First-principles data

| Formula | Space group | Case | Method | Remark | Result |
|---|---|---|---|---|---|
| clean (110) surface of tantalum | - | surface Ta atom (bonded to 10 Ta, and to Cl of the adsorbate; 0.1 Å above the adsorbate-free surface's top heavy atom; one of 9 alike) beside the adsorbed product of the step WCl4* → WCl3* + Cl* (earlier: WCl5 dissociates at its bond to Cl), adsorption density 0.81 nm⁻² | r2SCAN on r2SCAN+rVV10 geometries | the product may have lower forms | Bader charge of Ta (ground state) 0.06 e; Bader charge of Ta (with the core hole, counting its charge) -0.62 e; range of the initial-state Ta 4f7/2 shifts over the like atoms (highest less lowest) 0.15 eV |
| clean p(2×2)-reconstructed Ge(100) surface with asymmetric (buckled) dimers after uptake of 7.8 I atoms/nm² | - | reaction I(g) → I(surface), in-plane supercell area: 1.28 nm2 | RPBE//r2SCAN+rVV10 | r2SCAN+rVV10 missed its lab check on metals; a rebuilt layer, which a real surface needn't reach | mean reaction energy (from zero up to this coverage) -1.72 eV |
| Al on In's site with added F near the interface of amorphous HfO2 on amorphous In2O3 | - | 3.0 Å into the amorphous In2O3 from interface 1 | HISS | one site in one model; shallow levels aren't counted; includes a wider rearrangement of the stack | stable charge with the Fermi level at the VBM of amorphous In2O3 1 e; stable charge with the Fermi level at the CBM of amorphous In2O3 -1 e |
| reaction Ti(CH3)2* + H* → Ti(CH3)* + CH4* on Si/Ti-terminated C54-TiSi2(131) (axes a < b < c) | - | - | harmonic transition-state theory on optB88-vdW//rev-vdW-DF2 | the same calculation in rev-vdW-DF2 missed its lab check on barriers; the saddle is only one stage's, and another may be higher; DFT didn't follow the whole path | log10 of the forward rate constant in s⁻¹ (200 °C, per site at unit coverages) -1.7; log10 of the forward rate constant in s⁻¹ (300 °C, per site at unit coverages) 0.9; log10 of the forward rate constant in s⁻¹ (400 °C, per site at unit coverages) 2.8; log10 of the backward rate constant in s⁻¹ (300 °C, per site at unit coverages) 5.8 |
| a-InGaO (In:Ga = 3:1) | - | In atom (bonded to 6 O; 3.29 Å from the defect) at interstitial H (charge -1; as H on metal; nearest metals In at 1.8 Å, In at 2.0 Å, Ga at 2.9 Å, In at 3.1 Å and In at 3.3 Å) | HSE06 on r2SCAN geometries | such values missed their lab check, which had only other elements; a learned potential made the glass; usually not the lowest form at this charge; the sign means little, as η is near 1 | quadrupole coupling C_Q of ¹¹⁵In 255 MHz |
| interstitial N at the coincidence interface of Si-terminated NiSi2(111) with O-terminated α-quartz SiO2(0001) | - | most stable site, one solute atom per 0.88 nm², matched at 7:4 surface cells, rotated by 19.1°, SiO2 strained by 2.4% and 2.4% | r²SCAN | an idealized interface, with no sites tried inside the SiO2; the partner has distorted | shortest N-Si distance from the solute 1.73 Å; Bader charge of the N solute -2.36 e; Voronoi volume of the N solute 12.4 Å³ |
| MFM capacitor of tetragonal (P4mm) PbZr0.5Ti0.5O3 (001) with its Co-terminated CoAl(001) top and bottom electrodes shorted | - | 17 cation planes thick, ending in (Zr,Ti)O2, ordered alloy, CsCl-type CoAl strained to fit the film, abrupt single-domain model, planes counted from the interface that the polarization points away from | r2SCAN+rVV10 | not checked against measurements | density of states at the Fermi level in cation plane 7 3.6e-06 per eV per cation; density of states at the Fermi level in cation plane 8 3e-07 per eV per cation; density of states at the Fermi level in cation plane 9 3.2e-07 per eV per cation; density of states at the Fermi level in cation plane 10 5.2e-07 per eV per cation; density of states at the Fermi level in cation plane 11 1.4e-06 per eV per cation; density of states at the Fermi level in cation plane 12 1.1e-05 per eV per cation |
| bond scission of adsorbed CF3C(O)CC(CF3)O that gives CF2C(O)CC(CF3)O* and F* on rhodium (100) | - | - | RPBE//rev-vdW-DF2 | - | activation barrier from the adsorbed reactant 1.14 eV |
| otherwise clean (110)-oriented AlSb surface | - | reaction Cl* → Cl(g) (desorption of a radical) at a surface Al atom, nothing adsorbed on one neighboring Sb, simulation cell of 1.61 nm² | RPBE//r2SCAN+rVV10 | not checked against measurements | desorption energy 3.00 eV |
| the aqueous equilibrium [In(C2HO4)(H2O)5]²⁺ ⇌ [In(C2O4)(H2O)4]⁺ + H2O + H⁺ | - | ligand, in any protonation state: oxalate | PBE0-D3(BJ)/SMD//B3LYP-D4 with 12 explicit outer waters | the same calculation in ωB97M-V/SMD missed its lab check; the method's mean absolute error on like measurements is 2.2 log units | pKa at 25 °C -6.2 |
| monoclinic HfO2(001) on amorphous SiO2 | - | Hf atom (bonded to 4 O at 1.94 to 2.23 Å and 1 Hf at 3.23 Å; 1.7 Å from the defect's centre; 1.0 Å into the monoclinic HfO2 from the interface) at an O vacancy (charge 0; 0.8 Å into the monoclinic HfO2 from the interface) in a stack | PBEsol ΔSCF on HSE06 geometries | atoms' shifts narrowly missed their lab check; one small model of the interface; the frozen core made Hf's shifts 21% too large in test molecules | core-level Hf 4f binding-energy shift (relative to the mean line inside the monoclinic HfO2 without the defect) -0.54 eV; initial-state part of the Hf 4f shift (relative to the mean line inside the monoclinic HfO2 without the defect) -0.38 eV; final-state (screening) part of the Hf 4f shift (relative to the mean line inside the monoclinic HfO2 without the defect) -0.16 eV |
| tetragonal BaO3Ti | P4mm | Mn replacing Ba (Mn_{Ba}) | r2SCAN with HSE06 band edges | the perfect host is probably unstable at 0 K; not converged with the cell's size; less sure for a partly filled d or f shell; the carriers may be the host's own; a charge may not be stable; the host's gap is unsure; this method missed its lab check | transition level above valence band (+2/+1) 0.34 eV; transition level below conduction band (+2/+1) 2.97 eV |
| wurtzite AlN | P6_3mc | S–Si defect pair (S_{N}–Si_{Al}), most stable configuration of each charge state | HSE | not checked against measurements | lowest principal value of the elastic dipole (positive if it expands the crystal) (charge +1, Fermi level at the valence band top) 8.9 eV; middle principal value of the elastic dipole (positive if it expands the crystal) (charge +1, Fermi level at the valence band top) 11.1 eV; highest principal value of the elastic dipole (positive if it expands the crystal) (charge +1, Fermi level at the valence band top) 21.8 eV |
| the gas-phase abstraction MoH2Cp2 + F → MoHCp2 + HF | - | - | ωB97X-D3(BJ) | - | reaction entropy at 298 K and 1 bar 25.6 J/(mol K); zero-point contribution to the reaction enthalpy -1.1 kJ/mol |
| cubic Y2O3 | Ia-3 | interstitial O, charge +1, C1 symmetry | r²SCAN | - | bond length O-O (at the defect) 1.354 Å; net spin moment 1 μB |
| an adlayer of atomic Cu on Al/Cu-terminated η2-CuAl(001) (axes b < c < a) | - | 1.23 nm² cell | rev-vdW-DF2 | - | work function (23.5 per nm²) 4.61 eV; mean Bader charge per adsorbate (23.5 per nm²) -0.21 e |
| GaSb (F-43m) with Sc on 3.12% of the Ga sites (5.5×10²⁰ cm⁻³) | - | periodic array of neutral dopants, at the undoped r2SCAN+rVV10 lattice, no spin-orbit coupling | LAK on r2SCAN geometries | not checked against measurements | shift on doping of the lowest level into which the conduction band edge splits 0.016 eV; spectral weight of the lowest level into which the conduction band edge splits 81 %; shift on doping of the second-lowest level into which the conduction band edge splits 0.314 eV; spectral weight of the second-lowest level into which the conduction band edge splits 8 % |
| hydroxylated (101) face of α-cristobalite SiO2 with 4.9 OH nm⁻² present as single silanols | - | band of the bend of OH bonded to Si (mixed with the Si-O stretch of O bonded to B and Si; Si-O stretch of OH bonded to Si; 2 modes per cell) at the reacting site after the step O-H* + BCl3 → O-BCl2* + HCl, slab model with a cell area of 1.6 nm² | rev-vdW-DF2 | not checked against measurements; the product may have lower forms | infrared intensity (per cell, field normal to the surface) 2.1 km/mol |
| Cl adatom on Ru(0001) precovered with 15.7 Zn atoms per nm² | - | periodic surface cell of 1.02 square nanometres | r2SCAN+rVV10//rev-vdW-DF2 | the same calculation in rev-vdW-DF2 missed its lab check on clean surfaces | adsorption energy (negative if bound) -3.51 eV; change in adsorption energy from the clean surface (positive if weaker) 0.69 eV |
| hydroxylated monoclinic ZrO2(-111), with 2.3 terminal OH, 2.3 bridging OH and 2.3 H2O per nm² | - | etch step *Zr + *OH + HF(g) + H2O(g) → *Zr-F + H2O(g) + H2O(g) (HF turning OH into H2O, with H2O as the proton's relay), 1.33 nm² cell | RPBE//r2SCAN+rVV10 | not checked against measurements | co-adsorption energy of both molecules before reaction (negative if bound) -0.73 eV; reaction energy (from the separated reactants to the separated products) -0.45 eV; reaction energy (from the separated reactants to the separated products, at the best site found) -0.57 eV; reaction energy (from the separated reactants to the adsorbed products, before desorption) -1.16 eV |
| the reaction MoH2Cp2* → MoH2(cyclo[CCHCHCHCH])(Cp)* + H* on Mo(110) precovered with 10.3 CO per nm² | - | 1.75 nm² cell | harmonic transition-state theory on RPBE//rev-vdW-DF2 | an adsorbate's ring lies on the surface, and has nearly left its metal; an adsorbed state may be short-lived; the barrier may be far too high, as the path may not begin at the reactant's lowest pose; may be too fast, as any rise to the separated fragments isn't counted; the reactant is unbound in this method, so this means little | log10 of the forward rate constant in s⁻¹ (200 °C) 6.5; log10 of the forward rate constant in s⁻¹ (300 °C) 7.8; log10 of the forward rate constant in s⁻¹ (400 °C) 8.7 |
| Si-I | - | substitutional Au dopant complexed with an interstitial vanadium atom, charge 0, spin 1, about C3v symmetry, nucleus: Au with 4 Si at 2.34 to 2.44 Å and 1 V at 2.58 Å, part of the defect, 2.58 Å from the atom with the most spin | r2SCAN on HSE06 geometries | - | net spin on the atom (in its Voronoi cell) -0.117 electrons |
| wurtzite OZn | P6_3mc | N–H defect pair (N_{O}–H_{i}), total magnetic moment 1 μB for q = +1 and 0 μB for q = 0, metastable configuration at q = +1 | HSE | - | mass-weighted displacement ΔQ between the charge states (+1/0) 3.57 amu^½ Å; largest displacement of an atom between the charge states (+1/0) 0.36 Å |
| baddeleyite-type HfO2 | - | Sr–Ta defect pair (Sr_{Hf}–Ta_{Hf}), charge -2, spin 1/2, about C1 symmetry, nucleus: O with 1 Hf at 1.98 Å, 1 Ta at 2.00 Å and 1 Sr at 2.43 Å, 2.0 Å from the atom with the most spin | HSE | the sign means little, as η is near 1 | quadrupole coupling eQVzz/h of ¹⁷O -2.11 MHz; field-gradient asymmetry η 0.90 |
| amorphous In-Ga-Zn oxide (In:Ga:Zn = 10:1:1) | - | O atom (bonded to 2 In and 1 Zn; to 3 In and 1 Zn without the defect; 3.00 Å from the defect) at interstitial H (charge +1; as a hydroxyl; nearest metals In at 2.6 Å, In at 2.6 Å, Zn at 2.7 Å, In at 2.8 Å and In at 3.3 Å) | r²SCAN | such values missed their lab check; a learned potential made the glass | quadrupole coupling C_Q of ¹⁷O 4.50 MHz; field-gradient asymmetry η 0.30 |
| Re | P63/mmc | free-standing 0.42 nm thick (10-11) film, 4 atomic layers, both faces Re-terminated and cut 0.35 Å above the next layer | RPBE on rescaled r2SCAN geometries | this method missed its lab check on elements' work functions | work function 4.65 eV |
| β-Ga2O3 | - | Ca–In defect pair (Ca_{Ga}–In_{Ga}), charge 0, spin 1/2, on the Ga site with 6 O at a mean 2.00 Å and the Ga site with 6 O at a mean 2.00 Å, about C1 symmetry, nucleus: O with 3 Ga at 1.84 to 1.97 Å, 2.79 Å from the atom with the most spin | PBEsol on HSE06 geometries | - | isotropic ¹⁷O hyperfine coupling a -10.9 MHz; axial ¹⁷O hyperfine coupling b (A∥ = a + 2b) -16.8 MHz; quadrupole coupling eQVzz/h of ¹⁷O 3.35 MHz; net spin on the atom (in its Voronoi cell) 0.107 electrons |
| Ni interstitial in a-SiOCN with 11% H | - | charge q = 0, average of all cells | DD-PBE0 on r2SCAN geometries | not checked against measurements; the glass is a bond-switching model; an electronic state is unsure; a lower path may be missing | barrier to migrate 10 Å from its lowest site 2.60 eV |
| single layer SnGeSe2 of SnS type (upper: Ge and Se, lower: Sn and Se) | - | uniform switching path, fixed lattice constants | GGA-PBEsol | not checked against measurements | switching barrier 33.97 meV per 4-atom cell |
| gaseous i-C3F7 | - | name: heptafluoroisopropyl radical | binary-encounter-Bethe (BEB) theory on G0W0 levels//ωB97X-D3(BJ) | not checked against measurements | total electron-impact ionization cross section at 12 eV 0.0321 Å²; total electron-impact ionization cross section at 15 eV 0.150 Å²; total electron-impact ionization cross section at 20 eV 1.22 Å²; total electron-impact ionization cross section at 30 eV 4.77 Å²; total electron-impact ionization cross section at 50 eV 9.16 Å²; total electron-impact ionization cross section at 70 eV 11.2 Å² |
| rock-salt MgO | - | Sc–Sc defect pair (Sc_{Mg}–Sc_{Mg}), most stable configuration of each charge state | DD-r2SCAN | the pair may not be bound; not checked against measurements | transition level above valence band (+2/+1) 6.33 eV; pressure coefficient of the transition level's height above the valence band (+2/+1) -5 meV/GPa; pressure coefficient of the transition level's depth below the conduction band (+2/+1) 70 meV/GPa |
| zinc-blende InP | F-43m | Mg on In's site next to a vacancy of P, charge 0, atom: Mg with 3 P at 2.45 to 2.46 Å, part of the defect | PBEsol ΔSCF on r2SCAN geometries | such values missed their lab check, which had only other elements; one k-point can split like atoms by about 0.3 eV; the frozen core may make Mg's shifts 10 to 20% too large | core-level Mg 2p binding-energy shift (relative to Mg on In's site at charge -1) 0.86 eV |